Relaxed structures from a DFT study of N on O's site near the interface of amorphous Al2O3 on amorphous InGa3Zn2O8

They can include metastable forms and reference structures, such as a clean host or a free molecule. Learned potentials proposed many of the starting structures, and made any amorphous part.

A periodic cell (Al104Ga60In20NO315Zn40, charge +3, net moment 2 μB), relaxed in HSE06:
540
Lattice="11 11 0 -11 11 0 0 0 25.3497" pbc="T T T"
Ga -2.639 3.931 0.228
O -3.13 9.378 0.212
O 7.866 9.366 0.218
Ga -2.633 14.924 0.208
O 0.278 9.905 0.275
O 0.272 20.904 0.287
In 2.527 3.901 0.41
In 2.528 14.886 0.4
O -5.391 7.189 0.675
O 5.596 7.191 0.675
Zn -3.484 11.313 0.685
Zn 7.529 11.304 0.702
Zn -7.401 11.688 0.666
Zn 3.592 11.672 0.671
Ga -1.417 9.087 0.918
Ga -5.458 16.247 0.943
Ga 5.537 16.23 0.927
Ga -1.422 20.088 0.927
Ga 3.447 7.333 0.983
Ga 3.431 18.322 0.963
O -2.052 5.487 1.133
O 3.685 5.464 1.132
O -2.061 16.479 1.141
O 3.683 16.459 1.105
In -0.026 6.192 1.221
O 1.516 7.713 1.171
O -5.196 14.2 1.197
O 5.792 14.177 1.192
In -0.028 17.188 1.237
O 1.51 18.714 1.175
O -2.029 2.853 1.607
O -2.026 13.855 1.603
Zn -0.079 13.889 1.644
O 0.342 0.999 1.748
Zn -0.084 2.885 1.665
O -7.731 10.137 1.741
O 0.35 12.006 1.715
O -8.021 13.306 1.67
O 2.966 13.297 1.671
O 3.277 10.127 1.761
Zn -9.568 9.682 1.897
Zn 1.442 9.665 1.882
O 8.964 10.54 2.149
O -2.026 10.532 2.156
O 6.259 11.341 2.186
O -4.714 11.359 2.196
O 0.743 4.488 2.326
O -1.134 7.795 2.311
O 0.731 15.479 2.346
O -1.14 18.795 2.322
Ga -4.973 13.1 2.606
Ga 6.025 13.085 2.609
O -7.069 7.815 2.716
Zn -2.716 17.437 2.737
O -5.014 5.496 2.757
Zn -2.699 6.405 2.752
O 3.921 7.816 2.761
O -5.025 16.528 2.785
O -3.76 7.998 3.063
O 7.221 8.009 3.1
Ga -0.693 11.384 3.091
Ga 10.28 11.381 3.128
Zn -2.367 14.713 3.242
Zn -2.357 3.66 3.278
Ga -5.39 7.273 3.264
Ga 5.595 7.295 3.35
Ga -7.161 9.904 3.443
Ga -8.199 13.016 3.448
Ga 2.802 13.003 3.45
Ga 3.832 9.889 3.475
In -3.713 9.993 3.463
In 7.259 10.012 3.472
O 0.36 9.832 3.577
O 0.349 20.827 3.595
O 4.628 13.525 3.848
O -6.365 13.554 3.844
O 0.915 6.734 3.895
O 7.255 13.42 3.945
Zn -6.272 15.592 3.869
Zn 4.756 15.564 3.872
O 0.913 17.721 3.898
Ga -0.324 8.084 3.955
O -3.75 13.462 3.951
Ga -0.323 19.073 3.968
Ga 1.233 4.829 4.065
O -8.156 11.364 4.15
Ga 1.243 15.816 4.081
O 2.834 11.353 4.161
Zn 2.781 18.125 4.213
O -1.018 1.805 4.299
O -2.331 5.23 4.297
Zn 2.766 7.145 4.279
O -1.001 12.782 4.278
O -2.327 16.263 4.288
O -5.59 9.773 4.375
O 5.394 9.76 4.417
O 1.736 2.966 4.559
O 1.735 13.936 4.582
O 3.086 16.205 4.641
O 3.078 5.221 4.671
O -8.065 8.901 4.952
O 2.921 8.911 5.031
O 8.569 10.648 4.98
O -2.469 10.665 5.031
O -5.848 7.194 5.09
Zn -9.421 10.312 5.111
Zn 1.549 10.32 5.112
O 5.127 7.222 5.175
Ga -2.701 12.519 5.175
Ga 8.282 12.496 5.218
Ga -5.528 13.494 5.534
O -0.998 8.036 5.633
Ga 5.444 13.437 5.553
O 5.862 15.239 5.602
O -5.121 15.296 5.607
O -1.011 18.988 5.643
Zn -0.336 2.915 5.846
O 0.492 4.697 5.809
Zn -0.281 13.859 5.827
O 0.506 15.666 5.826
Ga -6.414 8.807 5.887
Ga 4.566 8.835 5.983
O 6.614 12.158 6.139
In -3.237 4.961 6.181
O -4.351 12.248 6.194
In -3.225 16.013 6.165
Zn 4.763 5.859 6.423
Zn 4.746 16.851 6.357
O -2.272 2.841 6.503
In 2.409 3.868 6.487
O -2.23 13.847 6.465
In 2.408 14.814 6.514
Zn -0.293 6.338 6.558
Zn -0.294 17.293 6.578
In 9.066 9.535 6.711
In -1.916 9.572 6.748
O 0.521 10.297 6.705
O 4.01 13.393 6.736
O -6.977 13.453 6.696
O 0.554 21.241 6.703
O -6.517 10.412 6.916
O 4.498 10.408 7.023
O -3.938 9.193 7.235
O 7.056 9.151 7.282
Ga -4.763 10.811 7.299
O 0.928 2.476 7.441
O -1.858 5.727 7.444
Ga 6.272 10.795 7.36
O 1.281 7.045 7.49
O 0.903 13.409 7.482
O -1.852 16.668 7.481
O 1.26 18.016 7.5
O -4.732 5.981 7.606
O -6.841 7.982 7.648
O 3.587 5.072 7.748
Zn -9.591 11.596 7.734
Zn 1.551 11.565 7.725
O 3.601 16.044 7.7
O -4.739 16.997 7.687
O 4.169 8.016 7.819
Ga 0.812 8.739 7.775
Ga 0.79 19.706 7.799
O 8.865 11.235 8.086
In -3.039 13.242 8.35
O -2.265 11.271 8.36
Ga -6.639 12.889 8.391
Ga 4.421 12.876 8.446
O -0.927 8.806 8.463
Ga -7.244 9.692 8.527
In 8.009 13.171 8.473
O -0.95 19.793 8.5
Zn 2.806 6.673 8.724
In -4.877 7.78 8.696
Ga 3.83 9.747 8.705
O -4.956 12.11 8.697
O 6.098 12.113 8.713
Zn 2.829 17.644 8.659
In 6.12 7.799 8.815
O -7.922 11.687 8.817
O -9.014 9.435 8.944
O 1.988 9.536 8.89
O 3.118 11.713 8.913
Ga -5.635 15.811 8.932
Ga 5.393 15.79 8.872
O -3.921 3.955 9.013
O -3.955 14.945 9.066
Ga 0.341 2.723 9.2
Zn -2.236 5.042 9.165
Ga 0.286 13.669 9.24
Zn -2.376 16.16 9.238
O -1.375 3.193 9.547
O -5.712 9.546 9.566
O -1.466 14.091 9.608
O -6.566 14.249 9.616
O 4.446 14.274 9.625
O 0.235 0.858 9.706
O 5.426 9.648 9.7
Ga 9.574 10.905 9.791
O 1.537 3.952 9.882
O -6.216 6.266 9.879
Ga -1.57 7.907 9.903
O 0.148 11.874 9.902
O 1.517 14.902 9.86
Ga -1.571 18.855 9.947
O 4.782 6.234 10.024
O -3.311 7.425 9.982
Ga -1.51 10.962 10.023
O -3.278 18.2 9.99
Zn -9.088 11.026 10.335
O -1.099 6.201 10.411
Zn 1.846 10.999 10.364
Zn -5.058 11.113 10.385
O -1.052 17.17 10.479
O 1.945 6.888 10.648
Zn 6.291 11.209 10.57
O 8.21 11.979 10.569
O 2.045 17.875 10.605
Ga 3.048 3.352 10.791
Ga 3.033 14.309 10.792
O -1.211 9.42 11.048
O -1.274 20.431 10.999
O -2.928 11.775 11.131
In 0.6 5.388 11.217
In 0.694 16.382 11.208
O 2.906 9.745 11.341
O -8.095 9.819 11.387
O 2.453 12.711 11.51
O -8.521 12.753 11.523
Zn -3.112 6.22 11.602
In -1.855 2.559 11.681
In -1.795 13.623 11.722
Ga 4.407 17.299 11.673
Ga 4.481 6.276 11.845
Zn -3.124 17.207 11.826
Ga 2.154 19.259 11.836
Ga 2.152 8.219 11.924
O 3.542 15.621 12.012
O -0.024 3.535 12.124
O -2.831 4.388 12.113
O 3.626 4.558 12.089
O -5.581 11.709 12.121
O 5.327 12.003 12.072
O -0.032 14.587 12.127
O -4.918 6.763 12.315
O -2.973 15.29 12.285
O 6.107 6.822 12.48
Zn 3.702 11.09 12.479
Zn -7.352 11.145 12.577
O -0.676 1.101 12.837
Ga 1.081 1.607 12.782
Ga -3.905 11.618 12.816
Ga 1.153 12.5 12.832
Ga -1.156 20.053 12.843
Ga -1.142 9.046 12.896
O -0.63 12.068 12.905
O 3.519 18.462 12.864
O 3.479 7.408 12.975
O -2.453 7.736 12.954
O -2.493 18.768 13.014
O 0.625 19.311 12.988
O 0.606 8.328 13.084
O 0.573 5.681 13.348
O 0.722 16.651 13.325
Ga -4.212 8.008 13.442
Ga 6.184 12.852 13.413
O 2.05 11.039 13.549
Ga 6.747 8.209 13.558
O -9.039 11.148 13.552
O 8.021 13.066 13.597
O -4.035 9.963 13.724
O -2.93 12.919 13.742
O 5.991 14.668 13.736
Zn 4.087 15.099 13.747
Zn 3.349 3.957 13.819
Al -3.175 4.09 13.812
O 6.582 9.997 13.79
Al 0.102 4.086 13.89
Al 0.229 15.07 13.892
O 1.512 2.917 14.015
O -5.064 14.326 14.046
Al -3.08 14.899 13.987
O 1.437 13.786 14.052
Al 0.733 18.074 14.296
Al 0.594 7.079 14.371
O 9.733 10.021 14.401
O -1.343 9.997 14.502
O -1.518 3.974 14.591
Al -7.226 7.53 14.645
Ga 9.443 11.942 14.557
O -1.399 14.922 14.629
O -3.483 5.671 14.723
Ga -1.373 11.981 14.682
Al 3.719 7.475 14.804
N -5.531 13.423 14.755
O -3.538 16.425 14.895
O 4.144 5.671 15.012
O -5.27 7.625 14.97
O -7.592 9.328 15.026
O 4.215 16.731 14.973
O 5.793 7.59 15.12
O 3.445 9.268 15.115
O 5.55 12.347 15.128
Al -8.979 10.517 15.161
Al 2.136 10.493 15.186
O 2.034 6.871 15.311
Al 6.513 10.828 15.314
O 2.167 17.9 15.266
O -0.653 18.266 15.334
Al -5.097 5.738 15.524
O -0.773 7.345 15.473
Al -3.629 10.013 15.453
O 3.366 14.465 15.531
O 3.127 3.55 15.729
Al 5.824 5.84 15.682
O -0.395 1.945 15.821
O 0.729 4.343 15.85
Al 1.601 13.563 15.839
O 0.919 15.35 15.838
Al 2.596 16.197 15.849
Al -2.248 17.501 15.773
Al 1.449 2.544 15.868
Al -2.391 6.591 15.867
O 8.11 11.37 15.904
Al -0.999 20 15.892
Al 2.414 5.247 15.96
O -2.901 8.447 16.04
O 0.766 9.704 16.041
O -2.714 11.356 16.041
O -0.326 12.936 15.969
O 0.709 20.677 16.035
Al -0.939 9.066 16.076
O -8.67 12.011 16.051
O 2.405 11.995 16.066
O -2.674 19.258 16.063
Al 4.863 13.7 16.165
Al -1.144 3.596 16.377
O -5.131 9.829 16.371
Al -6.367 14.04 16.44
Al -1.101 14.58 16.433
O 5.806 9.792 16.528
O 5.889 15.15 16.469
Al -6.827 9.501 16.614
O -5.242 15.313 16.724
Al 6.697 8.25 16.771
Al 4.154 9.313 16.761
O -1.981 5.187 16.921
Al -4.731 8.122 16.895
O -2.884 13.908 16.912
O -1.893 16.194 16.936
O -2.823 2.854 16.98
O -4.164 6.406 17.062
O 4.11 7.602 17.053
O -6.635 7.803 17.131
O -4.125 17.437 17.161
Al -3.606 4.386 17.377
Al -3.581 15.498 17.374
Al 8.068 12.187 17.484
Al -2.973 12.261 17.543
O -8.02 10.229 17.565
O 3.001 10.213 17.619
O 2.743 16.396 17.588
O 2.597 5.339 17.681
O -6.6 12.929 17.687
O 4.449 12.982 17.677
O 1.615 2.607 17.798
Al 1.271 9.672 17.776
O 1.697 13.641 17.775
Al 1.223 20.639 17.77
Al -8.248 12.031 17.94
Al 2.827 12.062 17.919
O -0.747 9.18 18.035
O -0.65 20.126 18.147
O -0.597 3.493 18.208
Al 2.937 7.005 18.213
O 1.477 8 18.245
O -0.57 14.502 18.201
Al 3.066 18.062 18.157
O 1.575 18.985 18.212
O 6.651 11.606 18.344
Al 1.255 4.346 18.44
O -4.378 11.597 18.367
Al 1.385 15.403 18.361
O -4.128 8.505 18.516
O 6.989 8.562 18.493
O 9.493 11.809 18.46
O -1.529 11.911 18.517
Al 0.06 12.856 18.524
Al 0.015 1.826 18.56
O 0.202 5.756 18.59
O -9.966 11.245 18.578
O 1.02 11.258 18.558
O 0.272 16.754 18.577
Al -1.445 5.087 18.95
Al -3.636 6.84 18.991
O -1.898 6.914 19.032
Al -0.144 7.458 18.965
Al -1.386 16.088 18.967
Al -3.6 17.864 18.97
Al -0.089 18.457 18.957
O -3.403 4.84 19.071
O -3.35 15.818 19.095
O -1.853 17.888 19.083
Al -5.753 12.53 19.249
Al 5.27 12.559 19.221
Al -1.419 10.329 19.326
Al 6.492 10.061 19.438
Al 9.583 10.253 19.355
Al -4.531 10.038 19.498
O -6.22 9.389 19.644
O 4.819 9.358 19.622
O -7.501 11.936 19.679
O 3.523 11.943 19.656
O 3.552 6.809 19.819
O 3.605 17.82 19.792
O 1.964 4.269 20.124
O -4.931 6.447 20.126
O 6.065 6.454 20.075
O -4.924 13.92 20.122
O 6.1 13.916 20.138
O 2.03 15.29 20.078
O -2.892 10.121 20.208
O 8.095 10.127 20.236
O 0.623 12.935 20.232
O 0.576 1.922 20.255
Al -9.906 11.176 20.488
Al 1.116 11.186 20.466
Al -4.748 15.713 20.522
Al 5.016 7.848 20.635
Al -5.988 7.866 20.631
O -8.814 9.758 20.593
O 2.21 9.759 20.565
O 5.825 11.467 20.63
Al 6.233 15.7 20.564
O -1.13 4.744 20.669
O 0.293 7.51 20.675
O -0.423 10.342 20.741
Al -7.145 10.468 20.705
Al 3.892 10.474 20.67
O -5.171 11.477 20.664
O -1.077 15.722 20.684
O 0.325 18.504 20.676
O -0.444 21.352 20.782
Al 3.042 5.51 20.872
Al 3.074 16.532 20.852
Al 1.435 14.066 21.244
Al 1.39 3.037 21.287
O 4.471 4.597 21.388
O 4.483 15.597 21.398
Al 0.141 5.847 21.548
Al 1.835 8.175 21.537
O 6.376 8.643 21.535
O -4.613 8.7 21.478
Al -4.309 12.844 21.491
Al 6.696 12.812 21.496
Al 0.174 16.845 21.556
Al 1.832 19.179 21.55
O 3.698 8.241 21.878
O -7.294 8.262 21.879
Al -3.246 9.63 21.883
Al 7.732 9.606 21.893
O 1.933 17.289 21.949
O -3.707 4.886 22.04
O 1.892 6.275 21.955
O -2.638 13.376 21.967
O 8.368 13.362 21.977
O -3.71 15.899 22.022
Al -2.023 15.246 22.139
Al -2.017 4.229 22.155
O 2.796 13.455 22.247
O -9.888 11.438 22.275
O 1.12 11.424 22.255
O -8.226 13.473 22.278
O 0.464 3.991 22.4
O 0.557 15.024 22.397
O 4.018 10.946 22.469
O -6.992 10.961 22.492
Al -0.255 10.202 22.575
Al -0.27 21.204 22.6
O -1.779 9.079 22.702
Al -6.765 14.395 22.668
Al 4.241 14.381 22.664
O -1.793 20.074 22.719
O -1.129 6.048 22.769
O 7.213 11.129 22.84
O 5.728 13.449 22.846
O -5.276 13.463 22.847
O -1.113 17.05 22.768
O -3.768 11.132 22.85
O 0.925 8.853 23.029
Al 2.587 11.831 23.036
O 0.916 19.856 23.043
Al -8.423 11.843 23.06
Al -4.334 5.785 23.441
O -5.892 6.439 23.36
O 5.093 6.42 23.369
Al -4.342 16.783 23.432
Al -1.661 7.496 23.538
Al -6.704 7.941 23.482
Al 4.297 7.933 23.481
Al -5.512 10.841 23.504
Al 5.478 10.827 23.506
Al -2.438 12.404 23.464
Al 8.551 12.392 23.474
Al -1.663 18.489 23.546
O -0.945 11.5 23.855
O 10.045 11.493 23.876
O -1.658 14.774 23.929
O -1.678 3.773 23.953
O -3.335 7.142 24.009
O -3.337 18.126 24.018
Al 0.084 3.972 24.084
O -5.509 9.167 24.097
O 5.484 9.159 24.107
Al 0.106 14.985 24.063
O -6.879 14.492 24.424
O 4.122 14.485 24.417
O -8.035 8.038 24.629
O 2.972 8.038 24.636
O -8.846 11.559 24.704
O 2.163 11.554 24.683
O -4.305 4.603 24.824
Al 1.137 8.403 24.773
Al -5.221 13.61 24.768
Al 5.772 13.584 24.769
O -4.304 15.598 24.816
Al 1.126 19.404 24.784
O -5.8 11.872 24.907
O 5.177 11.859 24.899
O -3.399 12.935 24.864
O 7.588 12.913 24.872
O 0.978 5.159 25.004
O -0.648 7.718 24.976
Al -4.341 8.209 25.042
Al 6.656 8.203 25.044
O 0.975 16.162 25.02
O -0.655 18.714 24.987
O 0.567 2.601 25.079
O 0.581 13.607 25.058
Al 0.447 0.759 25.236
Al 0.457 11.761 25.208
